{"formula": "WTiC2", "case": "thin film exposing the (11-20) face, thickness ≈ 8 Å, indexed as {110} in the underlying cubic cell, Hf substituted for the outermost Ti", "xc": "PBE", "density of states within about 0.2 eV of the Fermi energy [states/eV per atom]": 0.478}
{"formula": "rocksalt MgS (001)", "sg": "Fm-3m", "case": "7.8 Å slab", "xc": "LDA (VWN)", "remark": "doubtful: it includes the strain energy of another functional's geometry", "surface energy σ [J/m^2]": 0.62}
{"formula": "Pb3GeS4", "case": "freestanding sheet", "xc": "LDA", "average nearest-neighbor distance ⟨dNN⟩ [angstrom]": 2.561, "vertical distance between the top and bottom atoms [angstrom]": 2.932, "lattice parameter a [angstrom]": 5.726, "average distance from Pb to its 5 nearest neighbors [angstrom]": 2.830, "average distance from Ge to its 5 nearest neighbors [angstrom]": 2.754}
{"formula": "NbVC", "sg": "P3m1", "xc": "PBE", "minimum optical phonon frequency ω_min at the Γ point (imaginary modes negative) [cm⁻¹]": 178.9}
{"formula": "FePt2Hg", "sg": "P4/mmm", "case": "neutral Fe vacancy (V_{Fe}), cell size N_atoms = 32", "xc": "PBE", "mean outward relaxation of the nearest neighbours around the defect [angstrom]": -0.044, "maximum change in position of a host atom [angstrom]": 0.074}
{"formula": "Cd2SnSe3", "sg": "P-3m1", "xc": "PBE", "remark": "doubtful", "density of states within about 0.4 eV of the Fermi energy [states/eV per atom]": 0.090}
{"formula": "TiTaAl4", "sg": "Amm2", "case": "neutral Ti vacancy, 36-atom cell", "xc": "PBE", "density of states within about 0.4 eV of the Fermi energy [states/eV per atom]": 0.428}
{"formula": "MoReS4", "sg": "Pm", "xc": "r2SCAN+rVV10", "density of states within about 0.2 eV of the Fermi energy [states/eV per atom]": 0.448}